- clean iridium (111) surface, ordered monolayer of the thiol C12H10S (R-SH → RS* + ½ H2, R = biphenyl-4-yl), Γ = 3.93 molecules nm⁻², 2/cell: r2SCAN+rVV10 on rev-vdW-DF2 geometries (remark: not checked against measurements; a thicker slab probably binds a little more strongly) reaction energy per molecule (from the uncoated surface and the gas, negative if favourable) -2.48 eV